Computed values

compound & space group & functional & calculated bandgap energy [eV] \\
\hline
PaCI & R-3m, No. 166 & r2SCAN+rVV10 & 0.6 \\
cubic double perovskite Sr2ScTaO6 & - & PBE & 3.2 \\
K2CuAuCl6 & I4/m, No. 87 & HSEsol & 1.0 \\
LuZnPS & P63mc, No. 186 & HSE06 & 1.7 \\